First-principles data

crystal & symmetry & case & method & remark & hole mass (harmonic mean over directions) [m_e] \\
\hline
hafnium tin sulfide (HfSnS4) & C2/c & two-dimensional structure, number of layers: 1 & rVV10 & - & 0.449 \\
ordered Cd0.6Zn0.4Se0.2Te0.8 & Cm & - & PBEsol & - & 0.153 \\
K2SCl6 & C2/m & - & r2SCAN+D3(BJ) & doubtful & 1.907 \\
KSnFBr2 & P2_1/m & two-dimensional structure, 2L & rVV10 & - & 0.922 \\